Relaxed structures from a DFT study of the reaction ZnEt2 → ZnEt* + Et* (dissociative adsorption) on bare Ni(111)

They can include metastable forms and reference structures, such as a clean host or a free molecule. Learned potentials proposed many of the starting structures, and made any amorphous part.

A slab (C4H10Ni64Zn, net moment 49.4 μB), relaxed in r2SCAN+rVV10 with the first 32 atoms held:
79
Lattice="9.8011 0 0 -4.9006 8.488 0 0 0 25" pbc="T T F"
Ni 0 1.415 6
Ni 2.45 1.415 6
Ni 4.901 1.415 6
Ni 7.351 1.415 6
Ni -1.225 3.537 6
Ni 1.225 3.537 6
Ni 3.675 3.537 6
Ni 6.126 3.537 6
Ni -2.45 5.659 6
Ni 0 5.659 6
Ni 2.45 5.659 6
Ni 4.901 5.659 6
Ni -3.675 7.781 6
Ni -1.225 7.781 6
Ni 1.225 7.781 6
Ni 3.675 7.781 6
Ni 1.225 0.707 8.001
Ni 3.675 0.707 8.001
Ni 6.126 0.707 8.001
Ni 8.576 0.707 8.001
Ni 0 2.829 8.001
Ni 2.45 2.829 8.001
Ni 4.901 2.829 8.001
Ni 7.351 2.829 8.001
Ni -1.225 4.951 8.001
Ni 1.225 4.951 8.001
Ni 3.675 4.951 8.001
Ni 6.126 4.951 8.001
Ni -2.45 7.073 8.001
Ni 0 7.073 8.001
Ni 2.45 7.073 8.001
Ni 4.901 7.073 8.001
Ni 2.457 0.007 10.012
Ni -1.213 2.121 9.987
Ni 1.249 2.117 10.01
Ni 3.667 2.119 9.989
Ni 6.122 2.116 9.991
Ni -2.442 4.242 9.991
Ni 0.011 4.239 9.985
Ni 2.452 4.238 9.977
Ni 4.9 4.238 9.98
Ni -3.673 6.367 10.009
Ni -1.213 6.375 10.033
Ni 1.23 6.358 9.988
Ni 3.676 6.357 9.989
Ni -4.892 8.484 9.999
Ni -0.001 8.479 10.003
Ni 2.453 8.484 9.985
Ni 4.941 1.434 11.948
Ni 3.688 3.534 11.947
Ni -0.01 1.421 11.961
Ni 7.361 1.41 11.976
Ni -1.219 3.53 11.976
Ni 1.23 3.526 11.968
Ni 6.135 3.532 11.976
Ni -2.448 5.627 11.976
Ni 0.01 5.648 11.988
Ni 4.899 5.642 11.98
Ni 2.454 5.655 11.972
Ni -3.702 7.759 12.005
Ni 1.247 7.772 11.968
Ni 3.666 7.774 11.969
Ni 2.469 1.377 12.083
Ni -1.225 7.778 12.058
C 2.913 0.37 13.771
H -1.236 8.01 13.852
Zn 2.443 4.224 13.955
H -3.815 7.654 14.103
H 3.448 1.189 14.27
C -3.216 8.453 14.583
H 1.017 0.815 14.736
H 4.909 3.285 15.506
H -2.933 8.049 15.563
H 4.849 5.03 15.673
C 2.898 4.068 15.854
C 4.413 4.098 16.044
H 2.468 3.136 16.232
H 2.411 4.888 16.39
H 4.693 4.008 17.099

A slab (C4H10Ni64Zn, net moment 49.3 μB), relaxed in r2SCAN+rVV10 with the first 32 atoms held:
79
Lattice="9.8011 0 0 -4.9006 8.488 0 0 0 25" pbc="T T F"
Ni 0 1.415 6
Ni 2.45 1.415 6
Ni 4.901 1.415 6
Ni 7.351 1.415 6
Ni -1.225 3.537 6
Ni 1.225 3.537 6
Ni 3.675 3.537 6
Ni 6.126 3.537 6
Ni -2.45 5.659 6
Ni 0 5.659 6
Ni 2.45 5.659 6
Ni 4.901 5.659 6
Ni -3.675 7.781 6
Ni -1.225 7.781 6
Ni 1.225 7.781 6
Ni 3.675 7.781 6
Ni 1.225 0.707 8.001
Ni 3.675 0.707 8.001
Ni 6.126 0.707 8.001
Ni 8.576 0.707 8.001
Ni 0 2.829 8.001
Ni 2.45 2.829 8.001
Ni 4.901 2.829 8.001
Ni 7.351 2.829 8.001
Ni -1.225 4.951 8.001
Ni 1.225 4.951 8.001
Ni 3.675 4.951 8.001
Ni 6.126 4.951 8.001
Ni -2.45 7.073 8.001
Ni 0 7.073 8.001
Ni 2.45 7.073 8.001
Ni 4.901 7.073 8.001
Ni -1.218 2.118 9.992
Ni 1.236 2.136 10.023
Ni 3.675 2.116 9.982
Ni 6.121 2.114 9.99
Ni -2.445 4.244 9.992
Ni 0.008 4.244 9.999
Ni 2.452 4.243 10.001
Ni 4.902 4.24 9.991
Ni -3.672 6.367 9.991
Ni -1.204 6.361 10.02
Ni 1.229 6.361 10
Ni 3.66 6.352 10.016
Ni -4.894 8.483 9.991
Ni -2.445 8.486 9.975
Ni -0.002 8.483 9.981
Ni 2.45 8.482 9.991
Ni -0.003 1.402 11.978
Ni 2.455 1.397 11.964
Ni 4.911 1.414 11.971
Ni 7.359 1.41 11.98
Ni -1.252 3.511 11.957
Ni 1.249 3.512 12.039
Ni 3.718 3.515 11.973
Ni 6.132 3.535 11.979
Ni 2.432 5.644 12.037
Ni -2.458 5.651 11.975
Ni -0.007 5.678 12.033
Ni 4.905 5.652 11.972
Ni -3.675 7.773 11.983
Ni -1.232 7.779 11.962
Ni 1.23 7.819 11.973
Ni 3.678 7.779 11.972
C 1.274 4.997 13.619
H 1.161 3.896 13.849
H 0.232 5.388 13.826
Zn 3.691 0.661 13.962
H 3.185 5.195 14.663
C 2.166 5.581 14.726
H 2.214 6.669 14.658
H 1.769 5.318 15.713
H 4.118 3.049 15.833
C 3.685 0.912 15.903
H 2.4 2.673 15.895
H 2.942 0.232 16.328
H 4.665 0.605 16.281
C 3.382 2.364 16.263
H 3.386 2.525 17.347

A slab (C4H10Ni64Zn, net moment 49.3 μB), relaxed in r2SCAN+rVV10 with the first 32 atoms held:
79
Lattice="9.8011 0 0 -4.9006 8.488 0 0 0 25" pbc="T T F"
Ni 0 1.415 6
Ni 2.45 1.415 6
Ni 4.901 1.415 6
Ni 7.351 1.415 6
Ni -1.225 3.537 6
Ni 1.225 3.537 6
Ni 3.675 3.537 6
Ni 6.126 3.537 6
Ni -2.45 5.659 6
Ni 0 5.659 6
Ni 2.45 5.659 6
Ni 4.901 5.659 6
Ni -3.675 7.781 6
Ni -1.225 7.781 6
Ni 1.225 7.781 6
Ni 3.675 7.781 6
Ni 1.225 0.707 8.001
Ni 3.675 0.707 8.001
Ni 6.126 0.707 8.001
Ni 8.576 0.707 8.001
Ni 0 2.829 8.001
Ni 2.45 2.829 8.001
Ni 4.901 2.829 8.001
Ni 7.351 2.829 8.001
Ni -1.225 4.951 8.001
Ni 1.225 4.951 8.001
Ni 3.675 4.951 8.001
Ni 6.126 4.951 8.001
Ni -2.45 7.073 8.001
Ni 0 7.073 8.001
Ni 2.45 7.073 8.001
Ni 4.901 7.073 8.001
Ni -1.22 2.118 9.992
Ni 1.235 2.137 10.02
Ni 3.676 2.116 9.981
Ni 6.12 2.114 9.991
Ni -2.445 4.244 9.992
Ni 0.008 4.244 9.999
Ni 2.452 4.242 10.001
Ni 4.902 4.239 9.991
Ni -3.672 6.367 9.99
Ni -1.204 6.361 10.023
Ni 1.23 6.361 10.001
Ni 3.66 6.352 10.016
Ni -4.894 8.483 9.991
Ni -2.444 8.485 9.974
Ni -0.002 8.483 9.983
Ni 2.45 8.482 9.992
Ni -0.004 1.401 11.977
Ni 2.453 1.399 11.955
Ni 4.91 1.412 11.976
Ni 7.359 1.409 11.981
Ni -1.253 3.512 11.957
Ni 1.247 3.511 12.038
Ni 3.718 3.513 11.973
Ni 6.132 3.534 11.979
Ni 2.433 5.642 12.038
Ni -2.458 5.651 11.975
Ni -0.006 5.679 12.037
Ni 4.905 5.652 11.972
Ni -3.675 7.773 11.982
Ni -1.23 7.782 11.967
Ni 1.231 7.818 11.974
Ni 3.679 7.778 11.973
C 1.272 4.978 13.615
H 1.138 3.877 13.84
H 0.237 5.386 13.827
Zn 3.677 0.703 13.963
H 3.18 5.106 14.673
C 2.176 5.532 14.728
H 2.272 6.617 14.658
H 1.758 5.291 15.712
H 1.331 1.449 15.773
H 2.442 2.811 15.85
C 3.434 0.872 15.898
C 2.265 1.799 16.222
H 4.369 1.243 16.328
H -1.634 8.356 16.297
H 2.096 1.879 17.302

A slab (C4H10Ni64Zn, net moment 49.3 μB), relaxed in r2SCAN+rVV10 with the first 32 atoms held:
79
Lattice="9.8011 0 0 -4.9006 8.488 0 0 0 25" pbc="T T F"
Ni 0 1.415 6
Ni 2.45 1.415 6
Ni 4.901 1.415 6
Ni 7.351 1.415 6
Ni -1.225 3.537 6
Ni 1.225 3.537 6
Ni 3.675 3.537 6
Ni 6.126 3.537 6
Ni -2.45 5.659 6
Ni 0 5.659 6
Ni 2.45 5.659 6
Ni 4.901 5.659 6
Ni -3.675 7.781 6
Ni -1.225 7.781 6
Ni 1.225 7.781 6
Ni 3.675 7.781 6
Ni 1.225 0.707 8.001
Ni 3.675 0.707 8.001
Ni 6.126 0.707 8.001
Ni 8.576 0.707 8.001
Ni 0 2.829 8.001
Ni 2.45 2.829 8.001
Ni 4.901 2.829 8.001
Ni 7.351 2.829 8.001
Ni -1.225 4.951 8.001
Ni 1.225 4.951 8.001
Ni 3.675 4.951 8.001
Ni 6.126 4.951 8.001
Ni -2.45 7.073 8.001
Ni 0 7.073 8.001
Ni 2.45 7.073 8.001
Ni 4.901 7.073 8.001
Ni 0.006 0.02 10.017
Ni 2.454 0.003 9.984
Ni 4.902 0.003 9.99
Ni -1.215 2.12 10
Ni 1.23 2.118 9.999
Ni 3.676 2.122 9.977
Ni 6.127 2.122 9.983
Ni -2.438 4.228 10.033
Ni 0.005 4.235 10
Ni 2.438 4.226 10.024
Ni 4.904 4.241 9.978
Ni -3.674 6.366 9.99
Ni -1.224 6.366 9.996
Ni 1.23 6.36 9.993
Ni 3.682 6.364 9.988
Ni 2.455 8.487 9.988
Ni 0.004 1.437 12.04
Ni 2.486 1.39 11.963
Ni 4.914 1.406 11.965
Ni 7.323 1.386 11.963
Ni -1.252 3.53 12.032
Ni 3.7 3.546 11.96
Ni 6.114 3.535 11.985
Ni -2.453 5.666 11.981
Ni 0.006 5.694 11.959
Ni 2.462 5.667 11.981
Ni 4.906 5.664 11.973
Ni -3.669 7.78 11.97
Ni -1.221 7.775 11.988
Ni 1.232 7.774 11.981
Ni 3.678 7.779 11.972
Ni 1.258 3.53 12.05
C -0.031 2.769 13.617
H 0.847 3.448 13.841
H -0.908 3.46 13.822
Zn 3.765 2.118 13.958
H 0.804 1.055 14.683
H 8.842 1.114 14.692
C -0.056 1.725 14.744
H -0.032 2.218 15.722
H 2.01 3.907 15.824
H 3.638 4.56 15.824
C 3.571 2.379 15.89
C 3.014 3.759 16.229
H 2.932 1.581 16.28
H 4.565 2.237 16.325
H 2.948 3.914 17.312

A slab (C4H10Ni64Zn, net moment 49.3 μB), relaxed in r2SCAN+rVV10 with the first 32 atoms held:
79
Lattice="9.8011 0 0 -4.9006 8.488 0 0 0 25" pbc="T T F"
Ni 0 1.415 6
Ni 2.45 1.415 6
Ni 4.901 1.415 6
Ni 7.351 1.415 6
Ni -1.225 3.537 6
Ni 1.225 3.537 6
Ni 3.675 3.537 6
Ni 6.126 3.537 6
Ni -2.45 5.659 6
Ni 0 5.659 6
Ni 2.45 5.659 6
Ni 4.901 5.659 6
Ni -3.675 7.781 6
Ni -1.225 7.781 6
Ni 1.225 7.781 6
Ni 3.675 7.781 6
Ni 1.225 0.707 8.001
Ni 3.675 0.707 8.001
Ni 6.126 0.707 8.001
Ni 8.576 0.707 8.001
Ni 0 2.829 8.001
Ni 2.45 2.829 8.001
Ni 4.901 2.829 8.001
Ni 7.351 2.829 8.001
Ni -1.225 4.951 8.001
Ni 1.225 4.951 8.001
Ni 3.675 4.951 8.001
Ni 6.126 4.951 8.001
Ni -2.45 7.073 8.001
Ni 0 7.073 8.001
Ni 2.45 7.073 8.001
Ni 4.901 7.073 8.001
Ni -1.221 2.118 9.995
Ni 1.233 2.136 10.021
Ni 3.676 2.116 9.978
Ni 6.121 2.114 9.993
Ni -2.447 4.242 9.99
Ni 0.008 4.247 9.998
Ni 2.452 4.239 10.003
Ni 4.901 4.24 9.995
Ni -3.667 6.368 9.99
Ni -1.202 6.359 10.009
Ni 1.224 6.36 10.001
Ni 3.662 6.354 10.026
Ni -4.893 8.485 9.992
Ni -2.442 8.486 9.975
Ni -0.001 8.485 9.977
Ni 2.449 8.481 9.996
Ni -1.217 7.766 11.949
Ni -0.005 1.397 11.98
Ni 2.453 1.408 11.956
Ni 4.906 1.413 11.977
Ni 7.357 1.41 11.982
Ni -1.255 3.514 11.964
Ni 1.211 3.512 12.033
Ni 3.719 3.513 11.965
Ni 6.133 3.535 11.979
Ni -2.448 5.649 11.966
Ni 0.026 5.642 12.04
Ni 2.467 5.683 12.034
Ni 4.916 5.656 11.98
Ni -3.666 7.775 11.981
Ni 1.226 7.819 11.974
Ni 3.689 7.789 11.984
C 1.17 4.963 13.612
H 1.342 3.861 13.817
H 2.192 5.401 13.828
Zn 3.672 0.691 13.952
H -0.727 4.986 14.689
C 0.257 5.455 14.746
H 0.114 6.537 14.698
H -2.502 6.899 15.524
H -3.652 8.223 15.525
H 0.694 5.214 15.721
C 3.313 0.368 15.851
C -2.735 7.858 15.996
H 4.228 0 16.323
H 3.07 1.326 16.318
H -2.967 7.655 17.047
